DFT results

Within DFT-LDA, a neutral oxygen-site vacancy (V_O) (site 4 of 4) in Ca1 Ga4 O7 (space group C2/c, no. 15) (vs. pure elements, 24 atoms/cell) (remark: doubtful: it includes the strain energy of another functional's geometry) is found to have an E_f of 4.92 eV.

the Cu3 In1 O2 (0001) surface (space group R-3m, no. 166) (d_slab = 13.1 Å) was studied in RPBE (remark: doubtful: it includes the strain energy of another functional's geometry), where its specific surface energy equals -0.02 J/m².